1. reaction Cu(hfac)(cod)(g) + 2 Al(C2H5)3(g) → CuAl2(s) + cod(g) + 3/5 CHCCHCCF2(g) + 6 C2H4(g) + 2 CO(g) + 1/2 H2(g) + 24/5 HF(g), cod: 1,5-cyclooctadiene, hfac: hexafluoroacetylacetonate: RPBE//rev-vdW-DF2 (remark: this method missed its lab check, putting depositions too far uphill) electronic energy of reaction 5.03 eV, ΔG at 200 °C with each gas at 1 bar -4.17 eV, ΔG at 300 °C with each gas at 1 bar -5.91 eV, ΔG at 400 °C with each gas at 1 bar -7.64 eV
2. the reaction NiCp2(g) + 5 AlH3(N(CH3)3)(g) → NiAl3(s) + 2 AlCp(g) + 5 N(CH3)3(g) + 15/2 H2(g): RPBE//rev-vdW-DF2 (remark: this method missed its lab check, putting depositions too far uphill) electronic energy of reaction -2.12 eV, ΔG at 200 °C with each gas at 1 bar -7.36 eV, ΔG at 300 °C with each gas at 1 bar -8.37 eV, ΔG at 400 °C with each gas at 1 bar -9.39 eV
3. CoH(PF3)4(g) + 2 SiHCl3(g) + 3/2 H2(g) → CoSi2(s) + 4 PF3(g) + 6 HCl(g): optB88-vdW//rev-vdW-DF2 (remark: this method missed its lab check, putting depositions too far uphill) electronic energy of reaction 5.56 eV, ΔG at 200 °C with each gas at 1 bar 1.33 eV, ΔG at 300 °C with each gas at 1 bar 0.52 eV, ΔG at 400 °C with each gas at 1 bar -0.29 eV
4. the reaction 3 Pt(s) + AlH3(N(CH3)3)(g) → Pt3Al(s) + 1/2 N2(g) + 3 CH4(g): RPBE//rev-vdW-DF2 (remark: this method missed its lab check, putting depositions too far uphill) electronic energy of reaction -5.33 eV, ΔG at 200 °C with each gas at 1 bar -6.94 eV, ΔG at 300 °C with each gas at 1 bar -7.27 eV, ΔG at 400 °C with each gas at 1 bar -7.60 eV
5. reaction Rh(EtCp)(chd)(g) + 14 H2O(g) → Rh(s) + C6H6(g) + 7 CO2(g) + 39/2 H2(g), chd: 1,3-cyclohexadiene: RPBE//rev-vdW-DF2 (remark: this method missed its lab check, putting depositions too far uphill) electronic energy of reaction 5.68 eV, ΔG at 200 °C with each gas at 1 bar -4.37 eV, ΔG at 300 °C with each gas at 1 bar -5.74 eV, ΔG at 400 °C with each gas at 1 bar -7.16 eV
6. reaction ZrCpCl3(g) + 7/6 Si3H8(g) → ZrSi2(s) + CpH(g) + 3/2 SiCl2(g) + 25/6 H2(g): r2SCAN+rVV10//rev-vdW-DF2 (remark: this method missed its lab check, putting depositions too far uphill) electronic energy of reaction 3.49 eV, ΔG at 200 °C with each gas at 1 bar 0.88 eV, ΔG at 300 °C with each gas at 1 bar 0.39 eV, ΔG at 400 °C with each gas at 1 bar -0.11 eV
7. reaction Ti(CH3CH(CH3)O)4(g) + 4 SiH3Cl(g) → TiSi2(s) + 4 CH3C(CH3)O(g) + 2 SiCl2(g) + 8 H2(g): r2SCAN+rVV10//rev-vdW-DF2 (remark: this method missed its lab check, putting depositions too far uphill) electronic energy of reaction 9.15 eV, ΔG at 200 °C with each gas at 1 bar 2.26 eV, ΔG at 300 °C with each gas at 1 bar 1.03 eV, ΔG at 400 °C with each gas at 1 bar -0.21 eV
8. reaction Mo(C6H6)2(g) → Mo(s) + C6H6(g) + 3 C2H2(g): RPBE//rev-vdW-DF2 (remark: this method missed its lab check, putting depositions too far uphill) electronic energy of reaction 4.78 eV, ΔG at 200 °C with each gas at 1 bar 1.99 eV, ΔG at 300 °C with each gas at 1 bar 1.47 eV, ΔG at 400 °C with each gas at 1 bar 0.94 eV
9. the reaction 3/2 [RhCl(CO)2]2(g) + 11/6 Si3H8(g) → Rh3Si4(s) + 3/2 SiCl2(g) + 6 CO(g) + 22/3 H2(g): RPBE//rev-vdW-DF2 (remark: this method missed its lab check, putting depositions too far uphill) electronic energy of reaction -0.21 eV
10. reaction WOF4(g) + 2 NH3(g) → W(s) + N2(g) + H2O(g) + 4 HF(g): r2SCAN+rVV10//rev-vdW-DF2 (remark: this method missed its lab check, putting depositions too far uphill) electronic energy of reaction 4.07 eV, ΔG at 200 °C with each gas at 1 bar 1.95 eV, ΔG at 300 °C with each gas at 1 bar 1.55 eV, ΔG at 400 °C with each gas at 1 bar 1.14 eV
11. the reaction Cu(P(CH3)3)Cp(g) + 1/2 H2(g) → Cu(s) + CpH(g) + P(CH3)3(g): RPBE//rev-vdW-DF2 (remark: this method missed its lab check, putting depositions too far uphill) electronic energy of reaction -0.37 eV, ΔG at 200 °C with each gas at 1 bar -0.67 eV, ΔG at 300 °C with each gas at 1 bar -0.74 eV, ΔG at 400 °C with each gas at 1 bar -0.80 eV
12. reaction MoO2Br2(g) + 5 Si2Cl6(g) + 2 H2(g) → MoSi2(s) + 1/2 SiBr4(g) + 15/2 SiCl4(g) + 2 H2O(g): optB88-vdW//rev-vdW-DF2 (remark: this method missed its lab check, putting depositions too far uphill) electronic energy of reaction -1.82 eV, ΔG at 200 °C with each gas at 1 bar -2.50 eV, ΔG at 300 °C with each gas at 1 bar -2.68 eV, ΔG at 400 °C with each gas at 1 bar -2.84 eV
13. reaction 3 Ni(EtCp)2(g) + 11/2 AlCl3(g) → Ni3Al(s) + 9/2 AlCl(g) + 21 C2H2(g) + 12 HCl(g): RPBE//rev-vdW-DF2 (remark: this method missed its lab check, putting depositions too far uphill) electronic energy of reaction 59.99 eV, ΔG at 200 °C with each gas at 1 bar 35.24 eV, ΔG at 300 °C with each gas at 1 bar 30.77 eV, ΔG at 400 °C with each gas at 1 bar 26.27 eV
14. reaction NiCp(NO)(g) + 1/2 Si2H6(g) → NiSi(s) + 4/5 CpH(g) + CO(g) + 1/10 H2(g) + NH3(g): RPBE//rev-vdW-DF2 (remark: this method missed its lab check, putting depositions too far uphill) electronic energy of reaction -2.67 eV, ΔG at 200 °C with each gas at 1 bar -3.48 eV, ΔG at 300 °C with each gas at 1 bar -3.67 eV, ΔG at 400 °C with each gas at 1 bar -3.87 eV
15. TiI4(g) + 4/3 (CH3)2NNH2(g) → TiN(s) + 4/3 CH3NCH2(g) + 1/6 N2(g) + 4 HI(g): optB88-vdW//rev-vdW-DF2 (remark: this method missed its lab check, putting depositions too far uphill) electronic energy of reaction 1.47 eV, ΔG at 200 °C with each gas at 1 bar -1.22 eV, ΔG at 300 °C with each gas at 1 bar -1.65 eV, ΔG at 400 °C with each gas at 1 bar -2.08 eV
16. reaction IrCp(CO)2(g) → Ir(s) + 5/2 C2H2(g) + 2 CO(g): rev-vdW-DF2 (remark: this method missed its lab check, putting depositions too far uphill) electronic energy of reaction 6.43 eV, ΔG at 200 °C with each gas at 1 bar 3.48 eV, ΔG at 300 °C with each gas at 1 bar 2.93 eV, ΔG at 400 °C with each gas at 1 bar 2.39 eV
17. the reaction MoBr4(g) + NH3(g) → MoN(s) + 1/2 Br2(g) + 3 HBr(g): optB88-vdW//rev-vdW-DF2 (remark: this method missed its lab check, putting depositions too far uphill) electronic energy of reaction 1.20 eV, ΔG at 200 °C with each gas at 1 bar 0.17 eV, ΔG at 300 °C with each gas at 1 bar 0.03 eV, ΔG at 400 °C with each gas at 1 bar -0.11 eV
18. the reaction TaH3Cp2(g) + 2 SiH4(g) → TaSi2(s) + 5 C2H2(g) + 11/2 H2(g): optB88-vdW//rev-vdW-DF2 (remark: this method missed its lab check, putting depositions too far uphill) electronic energy of reaction 9.93 eV, ΔG at 200 °C with each gas at 1 bar 4.15 eV, ΔG at 300 °C with each gas at 1 bar 3.08 eV, ΔG at 400 °C with each gas at 1 bar 1.99 eV
19. reaction Ti(CH3)2Cp2(g) + 6 Al(CH3)2Cl(g) + 13/2 H2(g) → Al3Ti(s) + 3 Al(CH3)Cl2(g) + 2 CpH(g) + 11 CH4(g): optB88-vdW//rev-vdW-DF2 (remark: this method missed its lab check, putting depositions too far uphill) electronic energy of reaction -5.85 eV, ΔG at 200 °C with each gas at 1 bar -5.61 eV, ΔG at 300 °C with each gas at 1 bar -5.75 eV, ΔG at 400 °C with each gas at 1 bar -5.85 eV
20. the reaction Ni(CH2CHCH2)2(g) + 3 [Al(CH3)2Cl]2(g) → NiAl(s) + 2 Al(CH2CHCH2)(CH3)2(g) + 3 Al(CH3)Cl2(g) + 5 CH3(g): optB88-vdW//rev-vdW-DF2 (remark: this method missed its lab check, putting depositions too far uphill) electronic energy of reaction 11.35 eV, ΔG at 200 °C with each gas at 1 bar 6.20 eV, ΔG at 300 °C with each gas at 1 bar 5.25 eV, ΔG at 400 °C with each gas at 1 bar 4.32 eV
21. reaction 2 Ni(EtCp)2(g) + 3 Al(CH3)3(g) + 5/2 H2(g) → Ni2Al3(s) + 4 cyclo[C(CHCH3)CHCHCHCH](g) + 9 CH4(g): r2SCAN+rVV10//rev-vdW-DF2 (remark: this method missed its lab check, putting depositions too far uphill) electronic energy of reaction -5.56 eV, ΔG at 200 °C with each gas at 1 bar -8.11 eV, ΔG at 300 °C with each gas at 1 bar -8.68 eV, ΔG at 400 °C with each gas at 1 bar -9.22 eV
22. reaction 3 HfBr4(g) + 4 NH3(g) → Hf3N4(s) + 12 HBr(g): optB88-vdW//rev-vdW-DF2 (remark: this method missed its lab check, putting depositions too far uphill) electronic energy of reaction 8.26 eV, ΔG at 200 °C with each gas at 1 bar 4.41 eV, ΔG at 300 °C with each gas at 1 bar 3.88 eV, ΔG at 400 °C with each gas at 1 bar 3.36 eV
23. reaction 2 Ru(Me-amd)2(CO)2(g) + 3 SiH4(g) → Ru2Si3(s) + 4 CH3NCCH2(g) + 2 C2H4(g) + 4 CO(g) + 4 H2(g) + 4 NH3(g), Me-amd: N,N'-dimethylacetamidinate: optB88-vdW//rev-vdW-DF2 (remark: this method missed its lab check, putting depositions too far uphill) electronic energy of reaction 6.79 eV, ΔG at 200 °C with each gas at 1 bar -2.88 eV, ΔG at 300 °C with each gas at 1 bar -4.74 eV, ΔG at 400 °C with each gas at 1 bar -6.61 eV
24. reaction RuCl4(g) + 2 [Al(CH3)2Cl]2(g) → Ru(s) + 4 Al(CH3)Cl2(g) + 4 CH3(g): RPBE//rev-vdW-DF2 (remark: this method missed its lab check, putting depositions too far uphill) electronic energy of reaction 2.94 eV, ΔG at 200 °C with each gas at 1 bar -1.22 eV, ΔG at 300 °C with each gas at 1 bar -1.98 eV, ΔG at 400 °C with each gas at 1 bar -2.73 eV
25. reaction 0.1071 Mo5Si3(s) + SiH3Cl(g) → 0.5357 MoSi2(s) + 1/4 SiCl4(g) + 3/2 H2(g): optB88-vdW//rev-vdW-DF2 (remark: not checked against measurements) electronic energy of reaction -0.44 eV, ΔG at 200 °C with each gas at 1 bar -0.75 eV, ΔG at 300 °C with each gas at 1 bar -0.81 eV, ΔG at 400 °C with each gas at 1 bar -0.86 eV
26. the reaction Co(Me-amd)2(g) + 5/7 Si2H6(g) → Co(s) + 10/7 [CH3][N]1[SiH]2[N]([CH3])[C]12[CH3](g) + 8/7 CH2NH(g) + 8/7 CH4(g), Me-amd: N,N'-dimethylacetamidinate: RPBE//rev-vdW-DF2 (remark: this method missed its lab check, putting depositions too far uphill) electronic energy of reaction -0.53 eV, ΔG at 200 °C with each gas at 1 bar -1.85 eV, ΔG at 300 °C with each gas at 1 bar -2.13 eV, ΔG at 400 °C with each gas at 1 bar -2.40 eV
27. the reaction Ru(acac)2(CO)2(g) + Al(C2H5)3(g) → RuAl(s) + 3/2 CHCCCH(g) + 3 C2H4(g) + 6 CO(g) + 7 H2(g), acac: acetylacetonate: optB88-vdW//rev-vdW-DF2 (remark: this method missed its lab check, putting depositions too far uphill) electronic energy of reaction 16.52 eV, ΔG at 200 °C with each gas at 1 bar 3.92 eV, ΔG at 300 °C with each gas at 1 bar 1.74 eV, ΔG at 400 °C with each gas at 1 bar -0.45 eV
28. reaction Pt(acac)2(g) → Pt(s) + 3 C2H2(g) + 4 CO(g) + 4 H2(g), acac: acetylacetonate: optB88-vdW//rev-vdW-DF2 (remark: this method missed its lab check, putting depositions too far uphill) electronic energy of reaction 11.91 eV, ΔG at 200 °C with each gas at 1 bar 3.43 eV, ΔG at 300 °C with each gas at 1 bar 1.95 eV, ΔG at 400 °C with each gas at 1 bar 0.48 eV
29. reaction 134/5 CuAl(s) + [Cu(iPr-amd)]2(g) → 16/5 Cu9Al4(s) + 5/2 Al4C3(s) + 4 AlN(s) + 17/2 CH4(g), iPr-amd: N,N'-diisopropylacetamidinate: optB88-vdW//rev-vdW-DF2 (remark: this method missed its lab check, putting depositions too far uphill) electronic energy of reaction -18.21 eV, ΔG at 200 °C with each gas at 1 bar -23.44 eV, ΔG at 300 °C with each gas at 1 bar -24.31 eV, ΔG at 400 °C with each gas at 1 bar -25.19 eV
30. reaction HfI4(g) + 1/2 Si2Cl6(g) + 7/2 H2(g) → HfSi(s) + 3 HCl(g) + 4 HI(g): RPBE//rev-vdW-DF2 (remark: this method missed its lab check, putting depositions too far uphill) electronic energy of reaction 5.40 eV, ΔG at 200 °C with each gas at 1 bar 3.89 eV, ΔG at 300 °C with each gas at 1 bar 3.60 eV, ΔG at 400 °C with each gas at 1 bar 3.32 eV
31. the reaction Zr(N(CH3)2)3Cp(g) + 13/2 Al(CH3)3(g) → ZrAl3(s) + 7/2 Al(CH3)2Cp(g) + 3 CH3NCH2(g) + 14 H2(g): r2SCAN+rVV10//rev-vdW-DF2 (remark: this method missed its lab check, putting depositions too far uphill) electronic energy of reaction 11.34 eV, ΔG at 200 °C with each gas at 1 bar 2.88 eV, ΔG at 300 °C with each gas at 1 bar 1.60 eV, ΔG at 400 °C with each gas at 1 bar 0.29 eV
32. reaction 5 TiCpCl3(g) + 7 SiH3N(CH3)2(g) → Ti5Si3(s) + 4 cyclo[CH(SiH3)CHCHCHCH](g) + CpH(g) + 7 CH3NCH2(g) + 15 HCl(g): optB88-vdW//rev-vdW-DF2 (remark: this method missed its lab check, putting depositions too far uphill) electronic energy of reaction 29.35 eV, ΔG at 200 °C with each gas at 1 bar 18.04 eV, ΔG at 300 °C with each gas at 1 bar 16.00 eV, ΔG at 400 °C with each gas at 1 bar 13.95 eV